First-principles data

| Compound | Case | Method | Remark | Oxygen-17 quadrupolar coupling C_Q [MHz] |
|---|---|---|---|---|
| a-InGaZnO4 at a low density of 5.53 g/cm³ | O atom (bonded to 1 In, 1 Ga and 2 Zn; 2.49 Å from the defect) at an O vacancy holding two H (charge 0; as two H on metals; the missing O was bonded to 2 In, 1 Ga and 1 Zn; nearest metals Ga at 1.7 Å, Zn at 2.1 Å, In at 2.5 Å, In at 2.8 Å and Ga at 2.9 Å) | HSE06 on r²SCAN geometries | such values missed their lab check; a learned potential made the glass | 1.68 |